Computed values

K₃RbSeTe (R3m) by LDA → enthalpy of mixing ΔH_mix from the R3̄m end members Rb₄SeTe and K₄SeTe 0.521 meV atom⁻¹